First-principles data

Ir(111), with a quarter layer of O in fcc hollows (2×2), surface Ir atom (bonded to 9 Ir, and to S of the adsorbate; 1.1 Å below the adsorbate-free surface's top heavy atom) beside intact adsorbed MeSH, coverage 0.98 per nm² by r²SCAN+rVV10 → smallest bonded Ir–Ir distance 2.72 Å, max. Ir-Ir bond distance 2.78 Å, Ir–S bond length to the adsorbate 2.32 Å